* AgCd2AlTe4 (space group #121), interstitial C atom: r2SCAN+rVV10, against HSE06's band edges defect's donor level, below the conduction-band bottom 1.32 eV, defect's acceptor level, above the valence-band top 1.18 eV, defect's deepest level, from the nearer band edge 0.64 eV
* RhAsS (space group #198): r2SCAN+rVV10 net magnetic moment 0.00 μB/atom
* SrBiO2Cl (space group #63): r2SCAN+rVV10, averaged at 300 K mean hole mass 2.52 mₑ
* BeCdSi2P4(110) surface (space group #82): DD-RSH-CAM, as a correction to r2SCAN (remark: from the mean of two faces 0.4 eV apart) ionisation energy by DD-RSH-CAM 5.88 eV, electron affinity by DD-RSH-CAM 3.81 eV
* Cu4Te5Se (space group Pmmn): r2SCAN meta-GGA density 6.72 g/cm³, energy above competing phases 84 meV/atom, cohesive energy 2.96 eV/atom, states at Fermi level 0.58 per eV per atom
* Cu2MoO5 (space group #12): r2SCAN+U shear modulus 23 GPa, Young's modulus 62 GPa
* CdI2-type titanium(IV) telluride: r2SCAN+rVV10 surface energy of the lowest termination of the easiest face 0.19 J/m², work function of the lowest termination of the easiest face 5.03 eV
* Zn2GeSiAs4 (space group #82): r2SCAN meta-GGA net magnetic moment 0.00 μB/atom
* Mg16Sn8Ge8SbP31 (space group P1): r2SCANh formation energy -0.40 eV/atom
* Zr5SiSb3(10-10) surface (space group #193): r2SCAN meta-GGA work function 4.14 eV
* TbPdTl (space group #189): r2SCAN meta-GGA density 11.72 g/cm³, energy above competing phases -23 meV/atom, states at Fermi level 0.77 per eV per atom
* gallium sesquitelluride (space group #9): vdW-DF3-opt2 net magnetic moment 0.00 μB/atom
* CaZn7O8 (space group P3m1): r2SCAN+rVV10 density 5.29 g/cm³, energy above competing phases 43 meV/atom, cohesive energy 4.12 eV/atom
* Fe2Al3Si3 (space group P21/c), (001) surface, no spin: r2SCAN meta-GGA surface energy 1.77 J/m2
* Sr24HfSn3O32 (space group #221): r2SCANh volume 17.2 Å³/atom
* LuRu(211) surface (space group #221): r2SCAN meta-GGA surface energy 2.03 J/m2